formula & space group & system & method & remark & result & expt. \\
\hline
NdSbSe & Pnma & (100) surface & r²SCAN & - & surface energy per unit area 0.55 J/m2 & - \\
trigonal LuCuS$_2$ & #156 & neutral copper vacancy defect (Vac$_{Cu}$) & r²SCAN & - & M$_{tot}$(with vacancy) − M$_{tot}$(pristine) 0.00 Bohr magnetons & - \\
rhombohedral Mg$_2$BiN & #166 & neutral nitrogen vacancy defect (Vac$_{N}$) & r²SCAN & - & M$_{tot}$(with vacancy) − M$_{tot}$(pristine) 0.00 Bohr magnetons & - \\
Cu3Au-type PaIr$_3$ & - & - & r²SCAN & - & theoretical density 20.00 g/cm3; energy above the lowest-energy combination of other phases -222 meV/atom; atomization energy per atom 7.83 eV per atom; N(E$_F$) 0.42 per eV per atom & - \\
wolframite nickel(II) tungstate & - & - & HSE06, on the structure from r2SCAN+U & - & ion-clamped dielectric constant 4.94 & - \\
monoclinic Li$_3$Fe$_2$F$_7$ & #15 & - & r2SCAN+U & - & G-modulus 26 GPa; E 68 GPa & - \\
ScMn6Sn6 & P6/mmm & (10-10) surface & RPBE & - & surface energy per unit area 0.92 J/m2 & - \\
Fe7Co2 & P-3m1 & - & r²SCAN & - & G-modulus 99 GPa; E 255 GPa & - \\
SrCaGe & Pnma & - & r²SCAN & - & theoretical density 3.64 g/cm3; energy above the lowest-energy combination of other phases -32 meV/atom; atomization energy per atom 3.32 eV per atom & - \\
orthorhombic GdRhAl & #62 & - & r²SCAN & - & average energy of a set of vacancies 1.83 eV & - \\
PtGeS & Pca21 & - & r2SCAN+rVV10 & - & theoretical density 9.79 g/cm3; energy above the lowest-energy combination of other phases -232 meV/atom; atomization energy per atom 5.11 eV per atom & - \\
tetragonal YZrSb & #139 & - & r²SCAN & the magnetic order is undecided & net spin moment 0.11 μ_B/atom & - \\
PaGe3 & Pm-3m & - & r2SCAN+rVV10 & - & K$_0$ 116 GPa & - \\
orthorhombic CaMgGeO$_4$ & #62 & - & r²SCAN & - & G-modulus 55 GPa; E 139 GPa & - \\
monoclinic Zn$_2$Fe(PO$_4$)$_2$ & #14 & - & r2SCAN+U & - & net spin moment 0.00 μ_B/atom & - \\
Ra3Co2O7 & P2/c & - & r²SCAN & - & theoretical density 8.30 g/cm3; energy above the lowest-energy combination of other phases 133 meV/atom; atomization energy per atom 4.78 eV per atom & - \\
Mo7Cr & R-3m & - & r²SCAN & - & theoretical density 9.82 g/cm3; energy above the lowest-energy combination of other phases 63 meV/atom; atomization energy per atom 5.30 eV per atom; N(E$_F$) 0.41 per eV per atom & - \\
Pt2InSb & P-6m2 & neutral Pt vacancy & r2SCAN with the RPA's correction & - & RPA-corrected platinum vacancy formation energy 1.42 eV & - \\
cubic LiBa$_4$Ta$_3$O$_{12}$ & #229 & - & r²SCAN & - & G-modulus 90 GPa; E 220 GPa & - \\
monoclinic Pd$_3$PtBi$_4$ & #8 & - & r²SCAN & - & net spin moment 0.00 μ_B/atom & - \\
tetragonal Zr$_7$SnMo$_8$O$_{32}$ & #82 & - & r2SCAN+U & - & largest local moment 1.29 Bohr magnetons; J$_s$ 0.37 T; FM stabilisation energy against the most favourable competing order 8 meV per magnetic atom & - \\
hexagonal BaSn$_3$ & #194 & (30$\bar{3}$1)-oriented surface & r²SCAN & - & surface energy per unit area 0.42 J/m2 & - \\
monoclinic Li$_2$In$_2$GeSe$_6$ & #9 & - & r²SCAN & - & theoretical density 4.50 g/cm3; energy above the lowest-energy combination of other phases 10 meV/atom; atomization energy per atom 3.29 eV per atom & density 4.642 g/cm³ (monoclinic, X-ray density) \\
Be5Te3Se2 & I-4m2 & - & r2SCAN+rVV10 & with most of the surface rearranged & Wulff shape elongation 1.14; flatness of the Wulff construction 1; Wulff area fraction of the main facet family 45 %; weighted surface energy of the Wulff shape 0.64 J/m2; formation energy ΔE$_f$ for a 5 nm crystallite -0.515 eV per atom; equilibrium morphology sphericity 0.91 & - \\
monoclinic Ge$_2$SiAs$_3$ & #12 & - & optB86b-vdW & - & interlayer slip barrier per unit area 3.58 meV/Å²; energy barrier for interlayer sliding at the more resistant gap if two exist 3.58 meV/Å² & - \\
post-perovskite CaPtO$_3$ & - & - & G0W0 with the Bethe-Salpeter equation (from r2SCAN) & - & lowest G₀W₀-BSE excitation energy at Q = 0 2.48 eV; computed exciton binding energy included in the optical gap 0.71 eV & - \\
Hf7N8 & Fm-3m & (100) surface & r²SCAN & - & surface energy per unit area 1.59 J/m2 & - \\
monoclinic Li$_2$CoAlO$_4$ & #12 & - & r2SCAN+rVV10 & - & net spin moment 0.00 μ_B/atom & - \\
olivine-type CaMnGeO$_4$ & - & gap: HSE06, wavelength: 589, thickness: 500 & r2SCAN+U & - & computed E$_P$ at the smallest direct gap 0.00 eV & - \\
Sc2TiN3 & I4/mmm & (001) surface & RPBE & on (001), N next to Sc, H to N and Sc & dissociative adsorption barrier of gas-phase NH$_3$ (RPBE) 0.47 eV; RPBE energy barrier for NH$_3$ dissociation from the molecularly adsorbed state 0.77 eV; transition-state energy E$_{TS}$ for dissociative adsorption of NH$_3$ with the RPBE functional 0.472 eV & - \\
monoclinic YAgTeS & #4 & (001)-oriented surface & RPBE & - & RPBE adsorption energy of H 1.14 eV & - \\
rhombohedral TlAgO$_2$ & #166 & - & HSE & or more & minimum same-k energy spacing from the lowest conduction band to the next near the conduction band minimum in HSE06 3 eV & - \\